Calculations on Na3Ba3SbAs2 (P-62m) with r2SCAN+rVV10 yield an electron density of states mass of 0.49 m_e, an effective density of conduction states at 300 K of 8.5e+18 per cm³, a distance to the next conduction band of 0.40 eV, a hole mass of 0.41 m_e, a hole density of states mass of 0.49 m_e and an effective density of valence states at 300 K of 8.7e+18 per cm³.
Calculations on In₂CdBaCl₆ (R3̄) with r2SCAN+rVV10 yield an electron density of states mass of 1.8 m_e, an effective density of conduction states at 300 K of 6.3e+19 per cm³, a distance to the next conduction band of 0.36 eV, a hole mass of 1.6 m_e, a hole density of states mass of 1.5 m_e and an effective density of valence states at 300 K of 4.6e+19 per cm³.
Calculations on FeRa₂SbO₆ (Fm3̄m) with r2SCAN+U yield an electron density of states mass of 1.0 m_e, an effective density of conduction states at 300 K of 2.7e+19 per cm³, a distance to the next conduction band of its spin of 0.19 eV, a hole mass of 1.9 m_e, a hole density of states mass of 4.0 m_e and an effective density of valence states at 300 K of 2e+20 per cm³.
With r2SCAN+rVV10, we obtain for K5PaSe5 (C2/m) an electron density of states mass of 26 m_e, an effective density of conduction states at 300 K of 3.4e+21 per cm³, a distance to the next conduction band of 0.04 eV, a hole mass of 5.3 m_e, a hole density of states mass of 10 m_e and an effective density of valence states at 300 K of 8.4e+20 per cm³.